formula & space group & case & method & remark & result \\
\hline
bilayer of H-MoSTe (S-Mo-Te from the bottom) on H-MoSTe (Te-Mo-S from the bottom) in AbA CbC stacking & - & stacking listed bottom to top, anions in uppercase & r2SCAN+rVV10 & not checked against measurements & E − E(AbA BaB) -4.57 meV per unit cell; distance from the top atomic plane of the lower layer to the bottom atomic plane of the upper layer 2.967 Å; frequency of the shearing vibration between rigid layers 18.0 1/cm; rigid-layer LBM frequency 28.6 1/cm \\
beta-gallium oxide & C2/m, monoclinic & substitutional hafnium impurity at the gallium site paired with a substitutional lithium impurity at the gallium site, charge 0, spin 1/2, on the Ga site with 6 O at a mean 2.00 Å and the Ga site with 6 O at a mean 2.00 Å, about C1 symmetry, nucleus: O with 2 Ga at 1.80 to 1.81 Å and 1 Li at 1.98 Å, 2.91 Å from the atom with the most spin & PBEsol on HSE06 geometries & - & a_iso(¹⁷O) -8.26 MHz; ¹⁷O dipolar hyperfine coupling T (A∥ = a_iso + 2T) -19.7 MHz; C_Q(¹⁷O) 3.88 MHz; net spin within the atom's Voronoi cell 0.130 electrons \\
GaP (F-43m) with S on 6.25% of the P sites (1.5×10²¹ cm⁻³) & - & periodic array of neutral dopants, at the undoped r2SCAN lattice, no spin-orbit coupling & HSE06 on r2SCAN geometries & this method missed its lab check & optical mass for the same number of electrons added to the frozen bands of the undoped host 0.411 m_e; unscreened Drude plasma frequency of the pure host with equivalent rigid-band electron doping 2.28 eV \\
reaction [Fe(C₃H₂O₄)(H₂O)₄] + C₃H₂O₄²⁻ ⇌ [Fe(C₃H₂O₄)₂(H₂O)₂]²⁻ + 2 H₂O in aqueous solution & - & ligand, in any protonation state: malonate & PBE0-D3(BJ)/SMD//B3LYP-D4 with 12 explicit outer waters & the same calculation in ωB97M-V/SMD missed its lab check; the method's mean absolute error on like measurements is 3.3 log units & log10 of the association constant at 25 °C 5.4 \\
rutile titanium dioxide & P4₂/mnm, tetragonal & substitutional iridium impurity at the titanium site, charge +2, spin 3/2, about D2h symmetry, nucleus: Ir with 6 O at 1.89 to 1.94 Å, part of the defect and with the most spin & DD-PBE0 on HSE06 geometries & transition-metal guests' couplings missed their lab check; the orbital term is left out, and may be large; the isotropic part lacks core polarization & anisotropic ¹⁹³Ir hyperfine constant b (A∥ = a + 2b) -1.04 MHz \\
a-InGaZnO (In:Ga:Zn = 1:1:2) & - & O atom (bonded to 4 Zn; 2.94 Å from the defect) at an O vacancy (charge +2; the missing O was bonded to 1 Ga and 3 Zn; nearest metals Zn at 2.1 Å, Zn at 2.3 Å, Ga at 2.9 Å, Zn at 2.9 Å and Zn at 3.4 Å) & r²SCAN & such values missed their lab check; a learned potential made the glass & ¹⁷O C_Q -1.24 MHz; η_Q 0.81 \\
disilicon dinitride oxide & Cmc2₁, orthorhombic & sinoite-type structure with c < b < a, uniaxial tensile loading along [100], all other stress components relaxed to zero & r²SCAN & - & strain perpendicular to both the pulling direction and [010] at 15% axial extension -2.2 %; strain perpendicular to both the pulling direction and [010] at 17.5% axial extension -2.5 %; strain perpendicular to both the pulling direction and [010] at 20% axial extension -2.8 %; strain perpendicular to both the pulling direction and [010] at 22.5% axial extension -3.0 %; strain perpendicular to both the pulling direction and [010] at 25% axial extension -3.3 %; strain perpendicular to both the pulling direction and [010] at 27.5% axial extension -3.5 % \\
gas-phase reaction Mo((CH3)3CN)2(N(CH3)2)2 + SiH3OH → Mo((CH3)3CN)2(N(CH3)2)(OSiH3) + HN(CH3)2 & - & second reactant: a molecular model of a lone silanol, in its smallest model; surface modeled: silica & ωB97M-V//ωB97X-D3(BJ) & - & Eckart κ(T) for the highest transition state at T = 100 °C 1; Eckart κ(T) for the highest transition state at T = 200 °C 1; Eckart κ(T) for the highest transition state at T = 300 °C 1; Eckart κ(T) for the highest transition state at T = 400 °C 1 \\
adsorbed CHOH on Ir(111) with preadsorbed CH₂CHCH₂ at 2.9 per nm² & - & surface cell area 1.03 nm² & r2SCAN+rVV10//rev-vdW-DF2 & the same calculation in rev-vdW-DF2 missed its lab check on clean surfaces & formation energy referenced to gas-phase CH₄, H₂O and H₂ 1.27 eV; adsorption energy penalty vs. the clean surface (positive = weaker binding) 0.31 eV \\
CH₃CH₂I on Rh(111) with 6.0 preadsorbed Cl atoms per nm² & - & surface cell area 1.01 nm² & r2SCAN+rVV10//rev-vdW-DF2 & the same calculation in rev-vdW-DF2 missed its lab check on clean surfaces; the slab's lower magnetic state isn't used & ΔE_ads (negative for stable adsorption) -1.23 eV; adsorption energy penalty vs. the clean surface (positive = weaker binding) 0.34 eV \\
gallium phosphide & - & substitutional chromium impurity at the gallium site, charge -2, spin 5/2, about Td symmetry, nucleus: Ga with 4 P at 2.36 to 2.37 Å, 5.44 Å from the atom with the most spin, mean of 6 alike & HSE & the isotropic part lacks core polarization & principal value of A(⁶⁹Ga) closest to zero 0.90 MHz; intermediate-magnitude principal value of the ⁶⁹Ga hyperfine tensor 0.96 MHz; gallium-69 hyperfine parameter along the principal axis of strongest coupling 1.23 MHz \\
single rhodium atom substituted into the copper lattice 1.8 Å beneath the (100) face & - & - & rev-vdW-DF2 & - & h_Rh above the clean-surface top atomic plane -1.69 Å; shift of Rh from its lattice site 0.06 Å; d_min(Rh–Cu) 2.54 Å; atoms-in-molecules (AIM) charge of rhodium -0.37 e; maximum atomic displacement d_max in the host 0.07 Å \\
Sb3 cluster adsorbed on clean GaAs(110) & - & without surface reaction & r2SCAN+rVV10 & this method missed its lab check & flat-lying to heaped or upright conversion energy 0.71 eV \\
gaseous Cu(acac)(NMe3) & - & name: (acetylacetonato)(trimethylamine)copper & ωB97M-V//ωB97X-D3(BJ) & not checked against measurements; the double hybrid and the other functionals disagree & VIE 6.80 eV; adiabatic ionization potential 6.36 eV \\
tungsten carbide & P6̄m2, hexagonal & substitutional zinc impurity at the carbon site, element-rich limits at μ_i = μ_i(pure element) or where a vacancy formation energy reaches zero, other compounds neglected & PBEsol on r2SCAN geometries & not checked against measurements & Zn impurity formation energy in the W-rich limit, referenced to bulk Zn 6.23 eV; Zn impurity formation energy in the C-rich limit, referenced to bulk Zn 6.72 eV \\
gaseous BBr3(thf) & - & name: tribromo(tetrahydrofuran)boron & G0W0@ωB97X-D3(BJ)//ωB97X-D3(BJ) & - & vertical ionization energy from occupied level 1 (counted from the HOMO, degenerate levels as one) 9.4 eV; vertical ionization energy from occupied level 2 (counted from the HOMO, degenerate levels as one) 9.8 eV; vertical ionization energy from occupied level 3 (counted from the HOMO, degenerate levels as one) 10.4 eV; vertical ionization energy from occupied level 4 (counted from the HOMO, degenerate levels as one) 10.7 eV; vertical ionization energy from occupied level 5 (counted from the HOMO, degenerate levels as one) 11.9 eV; vertical ionization energy from occupied level 6 (counted from the HOMO, degenerate levels as one) 12.5 eV \\
formation of Nb(GeH₂F)F₄ from NbF₅ and GeH₂ via gas-phase insertion & - & - & r2SCAN-D4//ωB97X-D3(BJ) & the same calculation in ωB97M-V missed its lab check on transition metals' reaction enthalpies; the bond is only partly broken in the product & enthalpy of reaction at 298 K -98.9 kJ/mol \\
C diffusion along the coincidence interface of Cu(111) with Si-terminated 3C-SiC(111) & - & matched at 13:9 surface cells, rotated by 13.9°, SiC strained by -1.4% and -1.4% & r²SCAN & this method missed its lab check; an idealized interface & sum of migration energy along [1̄01] and any defect formation energy 0.88 eV; sum of migration energy along [12̄1] and any defect formation energy 0.88 eV; minimum activation energy over directions, referenced to bulk diffusion -0.27 eV; lowest grain-boundary diffusion activation energy relative to bulk, including the segregation energy -0.75 eV \\
elementary step CH₃CH(CH₃)OH* + * → CH₃C(CH₃)OH* + H* on Pt(111) & - & - & harmonic transition-state theory on rev-vdW-DF2 & this method missed its lab check on barriers; further bonds break past the saddle & lg(k_fwd/s⁻¹) at 200 °C 9.8; lg(k_fwd/s⁻¹) at 300 °C 10.4; lg(k_fwd/s⁻¹) at 400 °C 10.8; log10 of the reverse rate constant in s⁻¹ at 300 °C, per site at unit coverages 7.4; reactive sticking coefficient at 300 °C (log10) -0.3 \\
a-InGaZnO (In:Ga:Zn = 2:3:1) & - & O atom (bonded to 3 Ga at 1.87 to 1.95 Å), quenched structure 4, no defects & LAK on r2SCAN geometries & such values missed their lab check; a learned potential made the glass & ¹⁷O C_Q 5.30 MHz \\
Ta(110) clean surface & - & reaction Ti(NMe2)4 → Ti(NMe2)3* + NMe2* (dissociative adsorption), 1.23 nm² surface cell & rev-vdW-DF2//r2SCAN+rVV10 & not checked against measurements; its electronic state is in doubt & ΔE_ads before reaction (negative if bound) -2.75 eV; overall reaction energy, from the separated reactants to the product -2.40 eV \\
single interstitial Sb atom in a-TaB₂ & - & starting positions at the largest voids, after relaxation, mean over sites & r²SCAN & this method missed its lab check; a learned potential made the glass; other atoms move most in some hops; single hops understate the barrier to diffusion & E_m of the easiest single hop 2.75 eV; solution energy at the saddle point of the lowest-barrier hop, relative to bulk Sb 6.65 eV \\
product complex of the gas-phase ligand exchange TiH(N(CH3)2)2Cl + SiH4 → TiH2(N(CH3)2)2 + SiH3Cl & - & total electron spin 0 & PBE0-D3(BJ)//ωB97X-D3(BJ) & not checked against measurements & H(298 K) − ΣH(free reactants, 298 K) 69.0 kJ/mol \\
O vacancy with 2 added H atoms near the amorphous ZrO₂/amorphous Al₂O₃ interface & - & z = 0.1 Å into amorphous Al₂O₃, with z = 0 at interface 1 & r²SCAN & one site in one model; a metastable level in HSE06; the same calculation in HSE06 missed its lab check & E_t − E_v (+1/0), a-ZrO₂ 2.06 eV \\